Relaxed structures from a DFT study of Os on Au's site at the 1/2⟨110⟩ 60° dislocation in Au (Fm-3m)

They can include metastable forms and reference structures, such as a clean host or a free molecule. Learned potentials proposed many of the starting structures, and made any amorphous part.

The defect in the dipole's cell (Au629Os), relaxed in PBEsol with the first 426 atoms held:
630
Lattice="43.9403 0 -0.7218 1.2405 28.2963 0.7132 0 0 8.6613" pbc="T T T"
Au 25.762 1.048 -0.359
Au 20.598 1.246 -0.286
Au 27.482 3.318 -0.309
Au 32.586 3.256 -0.284
Au 22.343 3.484 -0.265
Au 37.706 3.279 -0.156
Au 29.203 5.614 -0.243
Au 34.266 5.583 -0.192
Au 24.117 5.735 -0.234
Au 30.933 7.942 -0.177
Au 25.957 8.037 -0.189
Au 40.888 8.031 -0.162
Au 39.33 5.637 -0.109
Au 35.922 7.942 -0.146
Au 27.719 10.375 -0.126
Au 42.842 3.41 -0.025
Au 24.541 12.894 -0.036
Au 26.217 15.231 0.034
Au 21.354 15.452 0.074
Au 23.052 17.79 0.144
Au 24.841 20.127 0.2
Au 19.93 20.302 0.224
Au 3.418 10.666 0.269
Au 21.758 22.606 0.272
Au 23.527 24.86 0.304
Au 25.272 27.098 0.326
Au 1.867 8.208 0.388
Au 20.11 27.293 0.397
Au 0.494 5.775 0.713
Au 2.457 1.239 0.805
Au 4.097 3.591 0.917
Au 28.332 0.979 1.065
Au 23.183 1.144 1.118
Au 7.662 1.351 1.085
Au 30.035 3.273 1.136
Au 18.012 1.334 1.193
Au 12.848 1.4 1.218
Au 35.143 3.259 1.212
Au 24.919 3.391 1.15
Au 19.751 3.582 1.217
Au 31.735 5.588 1.218
Au 26.666 5.664 1.198
Au 21.545 5.822 1.233
Au 5.761 5.899 1.224
Au 43.357 8.107 1.224
Au 9.334 3.659 1.262
Au 14.542 3.7 1.284
Au 36.798 5.597 1.295
Au 16.305 5.97 1.303
Au 33.429 7.931 1.283
Au 28.44 7.978 1.257
Au 38.409 7.977 1.301
Au 23.492 8.119 1.263
Au 18.646 8.322 1.307
Au 30.175 10.324 1.317
Au 25.274 10.454 1.323
Au 43.805 1.14 1.448
Au 40.27 3.332 1.357
Au 41.872 5.698 1.374
Au 11.007 5.981 1.366
Au 9.122 8.33 1.445
Au 13.89 8.419 1.369
Au 20.42 10.669 1.357
Au 15.572 10.831 1.417
Au 26.977 12.796 1.392
Au 22.11 13.006 1.426
Au 10.721 10.801 1.496
Au 12.356 13.234 1.533
Au 17.24 13.196 1.471
Au 23.786 15.341 1.499
Au 18.917 15.545 1.533
Au 2.067 27.171 1.468
Au 5.866 10.718 1.619
Au 7.485 13.149 1.627
Au 9.132 15.587 1.625
Au 14.023 15.634 1.564
Au 20.619 17.889 1.6
Au 10.79 18.008 1.618
Au 15.715 18.008 1.606
Au 7.477 20.34 1.625
Au 12.456 20.394 1.639
Au 9.081 22.722 1.625
Au 5.604 24.982 1.56
Au 7.237 27.334 1.633
Au 4.296 8.295 1.67
Au 4.246 15.476 1.737
Au 5.88 17.917 1.686
Au 22.399 20.224 1.661
Au 17.445 20.357 1.665
Au 24.326 22.521 1.693
Au 14.144 22.739 1.703
Au 19.211 22.674 1.725
Au 26.117 24.762 1.71
Au 10.732 25.063 1.705
Au 0.971 10.565 1.813
Au 2.598 13.026 1.765
Au 20.953 24.951 1.775
Au 15.841 25.058 1.786
Au 22.688 27.201 1.808
Au 12.407 27.382 1.825
Au 17.54 27.356 1.858
Au 1.488 3.501 2.22
Au 3.093 5.848 2.314
Au 5.052 1.319 2.366
Au 25.762 1.048 2.528
Au 20.598 1.246 2.601
Au 10.262 1.38 2.627
Au 27.482 3.318 2.578
Au 32.586 3.256 2.603
Au 22.343 3.484 2.622
Au 6.723 3.623 2.591
Au 29.203 5.614 2.644
Au 15.429 1.388 2.66
Au 37.706 3.279 2.731
Au 11.938 3.695 2.737
Au 17.148 3.66 2.698
Au 34.266 5.583 2.695
Au 24.117 5.735 2.653
Au 18.942 5.908 2.709
Au 30.933 7.942 2.711
Au 35.922 7.942 2.741
Au 25.957 8.037 2.698
Au 40.888 8.031 2.725
Au 21.054 8.219 2.725
Au 39.33 5.637 2.779
Au 8.383 5.939 2.796
Au 13.651 5.997 2.784
Au 11.514 8.386 2.846
Au 16.263 8.397 2.781
Au 27.719 10.375 2.761
Au 22.843 10.556 2.78
Au 17.998 10.77 2.828
Au 42.842 3.41 2.863
Au 13.146 10.839 2.897
Au 24.541 12.894 2.851
Au 19.678 13.114 2.891
Au 14.798 13.238 2.943
Au 26.217 15.231 2.922
Au 6.713 8.3 2.967
Au 8.297 10.752 2.992
Au 9.92 13.196 3.019
Au 21.354 15.452 2.961
Au 11.576 15.624 3.033
Au 16.472 15.608 2.99
Au 23.052 17.79 3.031
Au 18.173 17.963 3.049
Au 6.548 22.679 3.028
Au 4.653 27.264 2.984
Au 5.044 13.1 3.134
Au 6.69 15.538 3.118
Au 8.333 17.971 3.086
Au 13.252 18.023 3.052
Au 24.841 20.127 3.087
Au 4.998 20.283 3.091
Au 19.93 20.302 3.111
Au 9.963 20.378 3.069
Au 14.952 20.387 3.098
Au 11.613 22.74 3.112
Au 8.168 25.039 3.072
Au 3.418 10.666 3.156
Au 21.758 22.606 3.159
Au 16.676 22.719 3.165
Au 23.527 24.86 3.191
Au 18.393 25.019 3.232
Au 13.289 25.069 3.204
Au 25.272 27.098 3.213
Au 9.827 27.364 3.191
Au 1.867 8.208 3.275
Au 20.11 27.293 3.284
Au 14.975 27.384 3.3
Au 0.494 5.775 3.6
Au 2.457 1.239 3.692
Au 4.097 3.591 3.804
Au 28.332 0.979 3.952
Au 23.183 1.144 4.005
Au 7.662 1.351 3.972
Au 30.035 3.273 4.023
Au 24.919 3.391 4.037
Au 18.012 1.334 4.08
Au 12.848 1.4 4.105
Au 35.143 3.259 4.099
Au 19.751 3.582 4.104
Au 9.334 3.659 4.149
Au 31.735 5.588 4.105
Au 26.666 5.664 4.085
Au 21.545 5.822 4.12
Au 5.761 5.899 4.111
Au 28.44 7.978 4.144
Au 43.357 8.107 4.111
Au 40.27 3.332 4.244
Au 14.542 3.7 4.171
Au 36.798 5.597 4.182
Au 16.305 5.97 4.191
Au 33.429 7.931 4.17
Au 38.409 7.977 4.188
Au 23.492 8.119 4.15
Au 18.646 8.322 4.194
Au 30.175 10.324 4.204
Au 25.274 10.454 4.21
Au 20.42 10.669 4.245
Au 43.805 1.14 4.335
Au 41.872 5.698 4.261
Au 11.007 5.981 4.253
Au 9.122 8.33 4.332
Au 13.89 8.419 4.257
Au 15.572 10.831 4.304
Au 26.977 12.796 4.279
Au 22.11 13.006 4.313
Au 10.721 10.801 4.383
Au 12.356 13.234 4.42
Au 17.24 13.196 4.358
Au 23.786 15.341 4.386
Au 18.917 15.545 4.42
Au 5.604 24.982 4.447
Au 2.067 27.171 4.355
Au 5.866 10.718 4.506
Au 7.485 13.149 4.514
Au 9.132 15.587 4.512
Au 14.023 15.634 4.451
Au 20.619 17.889 4.487
Au 10.79 18.008 4.505
Au 15.715 18.008 4.493
Au 22.399 20.224 4.548
Au 7.477 20.34 4.512
Au 12.456 20.394 4.526
Au 9.081 22.722 4.512
Au 7.237 27.334 4.52
Au 4.296 8.295 4.557
Au 4.246 15.476 4.624
Au 5.88 17.917 4.573
Au 17.445 20.357 4.552
Au 24.326 22.521 4.58
Au 14.144 22.739 4.59
Au 19.211 22.674 4.612
Au 26.117 24.762 4.597
Au 10.732 25.063 4.592
Au 0.971 10.565 4.7
Au 2.598 13.026 4.652
Au 20.953 24.951 4.662
Au 15.841 25.058 4.673
Au 22.688 27.201 4.695
Au 12.407 27.382 4.712
Au 17.54 27.356 4.746
Au 1.488 3.501 5.107
Au 3.093 5.848 5.201
Au 5.052 1.319 5.253
Au 25.762 1.048 5.415
Au 20.598 1.246 5.488
Au 10.262 1.38 5.514
Au 15.429 1.388 5.547
Au 27.482 3.318 5.465
Au 32.586 3.256 5.49
Au 22.343 3.484 5.51
Au 6.723 3.623 5.478
Au 29.203 5.614 5.531
Au 24.117 5.735 5.54
Au 37.706 3.279 5.618
Au 11.938 3.695 5.624
Au 17.148 3.66 5.586
Au 34.266 5.583 5.582
Au 18.942 5.908 5.596
Au 30.933 7.942 5.598
Au 35.922 7.942 5.628
Au 25.957 8.037 5.586
Au 40.888 8.031 5.612
Au 21.054 8.219 5.612
Au 27.719 10.375 5.648
Au 39.33 5.637 5.666
Au 8.383 5.94 5.683
Au 13.651 5.997 5.671
Au 11.514 8.386 5.733
Au 16.263 8.397 5.668
Au 22.843 10.556 5.667
Au 17.998 10.77 5.715
Au 24.541 12.894 5.738
Au 42.842 3.41 5.75
Au 13.145 10.839 5.784
Au 19.678 13.114 5.778
Au 14.798 13.238 5.83
Au 26.217 15.231 5.809
Au 21.354 15.452 5.848
Au 6.713 8.3 5.855
Au 8.297 10.752 5.879
Au 9.92 13.196 5.906
Au 11.576 15.624 5.92
Au 16.472 15.608 5.877
Au 23.052 17.79 5.918
Au 13.252 18.023 5.939
Au 18.173 17.963 5.936
Au 6.548 22.679 5.916
Au 4.653 27.264 5.871
Au 3.418 10.666 6.043
Au 5.044 13.1 6.021
Au 6.69 15.538 6.005
Au 8.333 17.971 5.973
Au 24.841 20.127 5.974
Au 4.998 20.283 5.978
Au 19.93 20.302 5.998
Au 9.963 20.378 5.956
Au 14.952 20.387 5.985
Au 21.758 22.606 6.046
Au 11.613 22.74 5.999
Au 8.168 25.039 5.959
Au 16.676 22.719 6.052
Au 23.527 24.86 6.078
Au 18.393 25.019 6.119
Au 13.289 25.069 6.091
Au 25.272 27.098 6.1
Au 9.827 27.364 6.078
Au 1.867 8.208 6.162
Au 20.11 27.293 6.171
Au 14.975 27.384 6.187
Au 0.494 5.775 6.487
Au 2.457 1.239 6.579
Au 4.097 3.591 6.692
Au 28.332 0.979 6.839
Au 23.183 1.144 6.893
Au 7.662 1.351 6.859
Au 30.035 3.273 6.91
Au 24.919 3.391 6.925
Au 18.012 1.334 6.968
Au 12.848 1.4 6.992
Au 35.143 3.259 6.987
Au 19.751 3.582 6.991
Au 9.334 3.659 7.037
Au 31.735 5.588 6.992
Au 26.666 5.664 6.973
Au 21.545 5.822 7.007
Au 5.761 5.899 6.998
Au 28.44 7.978 7.031
Au 23.492 8.119 7.038
Au 43.357 8.107 6.999
Au 40.27 3.332 7.131
Au 14.542 3.7 7.058
Au 36.798 5.597 7.069
Au 41.872 5.698 7.149
Au 11.007 5.981 7.14
Au 16.305 5.97 7.078
Au 33.429 7.931 7.057
Au 38.409 7.977 7.075
Au 18.646 8.322 7.081
Au 13.89 8.419 7.144
Au 30.175 10.324 7.091
Au 25.274 10.454 7.098
Au 20.42 10.669 7.131
Au 43.805 1.14 7.223
Au 9.122 8.33 7.219
Au 15.572 10.831 7.191
Au 26.977 12.796 7.167
Au 22.11 13.006 7.2
Au 17.24 13.196 7.245
Au 2.067 27.171 7.242
Au 10.721 10.801 7.27
Au 12.356 13.234 7.307
Au 23.786 15.341 7.274
Au 18.917 15.545 7.307
Au 14.023 15.634 7.338
Au 5.604 24.982 7.334
Au 4.296 8.295 7.444
Au 5.866 10.718 7.393
Au 7.485 13.149 7.402
Au 9.132 15.587 7.399
Au 20.619 17.889 7.374
Au 10.79 18.008 7.392
Au 15.715 18.008 7.38
Au 22.399 20.224 7.435
Au 7.477 20.34 7.399
Au 12.456 20.394 7.413
Au 17.445 20.357 7.439
Au 9.081 22.722 7.399
Au 7.237 27.334 7.407
Au 2.598 13.026 7.539
Au 4.246 15.476 7.511
Au 5.88 17.917 7.461
Au 24.326 22.521 7.468
Au 14.144 22.739 7.477
Au 19.211 22.674 7.499
Au 26.117 24.762 7.485
Au 20.953 24.951 7.549
Au 10.732 25.063 7.479
Au 0.971 10.565 7.586
Au 15.841 25.058 7.56
Au 22.688 27.201 7.582
Au 12.407 27.382 7.599
Au 17.54 27.356 7.633
Au 1.488 3.502 7.994
Au 5.052 1.319 8.14
Au 3.093 5.848 8.088
Au 10.262 1.38 8.401
Au 15.429 1.388 8.434
Au 6.723 3.623 8.365
Au 11.938 3.695 8.511
Au 17.148 3.66 8.472
Au 18.942 5.908 8.483
Au 21.054 8.219 8.499
Au 8.383 5.939 8.569
Au 13.651 5.997 8.558
Au 11.514 8.386 8.62
Au 16.263 8.397 8.555
Au 22.843 10.556 8.554
Au 17.998 10.77 8.602
Au 6.713 8.3 8.741
Au 13.146 10.839 8.671
Au 19.678 13.114 8.665
Au 14.798 13.238 8.717
Au 8.297 10.752 8.766
Au 9.92 13.196 8.793
Au 11.576 15.624 8.807
Au 16.472 15.608 8.764
Au 13.252 18.023 8.826
Au 18.173 17.963 8.823
Au 9.963 20.378 8.843
Au 6.548 22.679 8.802
Au 8.168 25.039 8.846
Au 4.653 27.264 8.757
Au 5.044 13.1 8.908
Au 6.69 15.538 8.892
Au 8.333 17.971 8.86
Au 4.998 20.283 8.865
Au 14.952 20.387 8.872
Au 11.613 22.74 8.886
Au 16.676 22.719 8.939
Au 18.393 25.019 9.006
Au 13.289 25.069 8.977
Au 9.827 27.364 8.965
Au 14.975 27.384 9.074
Au 30.9 0.943 -0.378
Au 36.045 0.953 -0.275
Au 42.462 10.467 -0.262
Au 44.092 12.924 -0.319
Au 37.557 10.351 -0.155
Au 39.2 12.785 -0.182
Au 40.847 15.213 -0.193
Au 42.476 17.648 -0.212
Au 41.217 1.048 -0.067
Au 32.638 10.305 -0.128
Au 29.423 12.728 -0.065
Au 34.319 12.703 -0.106
Au 35.975 15.139 -0.088
Au 37.589 17.608 -0.069
Au 39.158 20.022 -0.054
Au 31.097 15.095 -0.016
Au 32.751 17.487 0.03
Au 27.898 17.574 0.098
Au 29.652 19.941 0.145
Au 34.419 19.926 0.05
Au 32.215 22.332 0.133
Au 37.469 22.33 0.075
Au 26.924 22.433 0.217
Au 33.936 24.616 0.17
Au 28.719 24.678 0.226
Au 39.13 24.675 0.33
Au 30.444 26.945 0.262
Au 35.611 26.931 0.294
Au 1.799 15.389 0.37
Au 40.809 26.994 0.548
Au 42.77 22.467 0.594
Au 44.381 24.811 0.696
Au 33.469 0.938 1.095
Au 40.009 10.402 1.248
Au 41.644 12.839 1.2
Au 43.294 15.287 1.174
Au 38.633 0.981 1.281
Au 35.101 10.315 1.308
Au 36.761 12.74 1.305
Au 38.402 15.197 1.303
Au 40.019 17.608 1.316
Au 41.576 20.025 1.272
Au 31.871 12.695 1.362
Au 33.537 15.086 1.396
Au 35.165 17.502 1.446
Au 36.782 19.979 1.45
Au 28.653 15.143 1.455
Au 30.323 17.504 1.509
Au 32.04 19.907 1.544
Au 4.001 22.615 1.546
Au 25.478 17.679 1.569
Au 27.258 20.022 1.616
Au 34.826 22.337 1.562
Au 29.547 22.365 1.623
Au 31.324 24.631 1.635
Au 36.534 24.638 1.649
Au 2.526 20.206 1.71
Au 40.103 22.414 1.707
Au 33.026 26.922 1.7
Au 27.859 27.006 1.732
Au 0.98 17.748 1.849
Au 38.203 26.959 1.832
Au 41.766 24.725 1.994
Au 43.411 27.073 2.111
Au 30.901 0.943 2.509
Au 36.044 0.952 2.613
Au 42.461 10.47 2.625
Au 44.092 12.923 2.567
Au 44.014 20.103 2.555
Au 37.558 10.35 2.731
Au 39.198 12.794 2.705
Au 40.841 15.222 2.69
Au 42.465 17.653 2.671
Au 41.216 1.047 2.819
Au 32.638 10.304 2.76
Au 29.421 12.728 2.822
Au 34.319 12.698 2.783
Au 35.977 15.119 2.802
Au 37.589 17.579 2.835
Au 31.095 15.093 2.873
Au 32.741 17.484 2.919
Au 39.161 20.02 2.862
Au 1.43 22.537 2.925
Au 3.028 24.9 2.943
Au 27.901 17.575 2.985
Au 29.652 19.94 3.027
Au 34.41 19.918 2.956
Au 32.187 22.329 3.023
Au 37.47 22.364 2.996
Au 26.918 22.433 3.104
Au 33.929 24.631 3.066
Au 28.718 24.679 3.115
Au 3.428 17.846 3.199
Au 39.138 24.682 3.214
Au 30.444 26.945 3.151
Au 35.613 26.932 3.18
Au 1.8 15.388 3.257
Au 40.81 26.992 3.433
Au 42.764 22.466 3.481
Au 44.378 24.809 3.583
Au 33.468 0.937 3.983
Au 40.01 10.401 4.133
Au 41.644 12.842 4.085
Au 43.292 15.287 4.057
Au 38.633 0.98 4.168
Au 35.101 10.314 4.196
Au 36.762 12.736 4.194
Au 38.402 15.195 4.207
Au 40.018 17.605 4.211
Au 41.573 20.025 4.167
Au 31.871 12.695 4.251
Au 28.654 15.143 4.343
Au 33.537 15.088 4.285
Au 35.168 17.504 4.315
Au 30.324 17.505 4.399
Au 32.035 19.908 4.439
Au 36.77 19.988 4.397
Au 34.822 22.342 4.417
Au 4.002 22.615 4.431
Au 25.478 17.68 4.455
Au 27.259 20.023 4.505
Au 29.552 22.364 4.508
Au 31.328 24.628 4.525
Au 36.541 24.637 4.543
Au 2.528 20.205 4.598
Au 40.092 22.412 4.597
Au 33.028 26.918 4.591
Au 27.859 27.006 4.62
Au 0.976 17.748 4.733
Au 38.204 26.958 4.719
Au 41.763 24.721 4.882
Au 43.41 27.071 4.998
Au 30.9 0.942 5.395
Au 44.013 20.102 5.437
Au 36.045 0.952 5.498
Au 42.461 10.469 5.511
Au 44.092 12.924 5.454
Au 32.638 10.304 5.647
Au 37.557 10.35 5.618
Au 39.2 12.785 5.59
Au 40.848 15.214 5.577
Au 42.474 17.648 5.554
Au 41.219 1.049 5.707
Au 29.422 12.728 5.709
Au 34.319 12.7 5.672
Au 35.975 15.132 5.691
Au 37.586 17.606 5.742
Au 31.099 15.096 5.761
Au 32.753 17.492 5.806
Au 39.151 20.02 5.775
Au 1.44 22.538 5.811
Au 3.031 24.901 5.829
Au 27.899 17.574 5.873
Au 29.653 19.94 5.913
Au 34.412 19.941 5.863
Au 32.219 22.331 5.916
Au 37.458 22.329 5.911
Au 26.925 22.433 5.991
Au 33.939 24.612 5.966
Au 28.721 24.677 6.001
Au 30.445 26.944 6.037
Au 1.798 15.388 6.144
Au 3.426 17.845 6.085
Au 39.134 24.676 6.098
Au 35.61 26.931 6.064
Au 40.813 26.995 6.32
Au 42.784 22.469 6.362
Au 44.385 24.813 6.469
Au 33.47 0.938 6.869
Au 43.293 15.285 6.946
Au 40.01 10.4 7.021
Au 41.645 12.837 6.974
Au 41.586 20.02 7.046
Au 38.633 0.982 7.055
Au 35.101 10.315 7.083
Au 31.873 12.7 7.137
Au 36.761 12.738 7.082
Au 38.407 15.182 7.084
Au 40.045 17.585 7.091
Au 28.655 15.143 7.23
Au 33.548 15.11 7.171
Au 35.184 17.557 7.209
Au 30.323 17.504 7.285
Au 25.476 17.68 7.342
Au 32.025 19.908 7.325
Os 36.772 19.957 7.254
Au 34.932 22.309 7.322
Au 4.004 22.615 7.321
Au 27.261 20.022 7.391
Au 29.559 22.364 7.396
Au 31.327 24.63 7.411
Au 36.544 24.656 7.429
Au 2.525 20.206 7.484
Au 40.154 22.429 7.491
Au 33.028 26.924 7.476
Au 27.859 27.006 7.506
Au 0.979 17.747 7.622
Au 38.211 26.961 7.607
Au 41.772 24.734 7.769
Au 43.412 27.074 7.886
Au 44.015 20.103 8.328
Au 1.435 22.539 8.699
Au 3.031 24.901 8.717
Au 3.427 17.846 8.972
